First-principles data

Compound, System, Method, Remark, Mean length of the stretching bonds [Å]
α-cristobalite SiO2(101) with 4.9 single silanols per nm², "band of the O-H stretch of weakly hydrogen-bonded OH bonded to Si (2 modes per cell) at the reacting site after the step O-SiMe3* + HfCl4 → O-HfCl3* + SiMe3Cl (earlier: SiMe3(NMe2) binds at O-H and loses NMe2 as HNMe2), 1.6 nm² cell", rev-vdW-DF2, the product may have lower forms, 0.974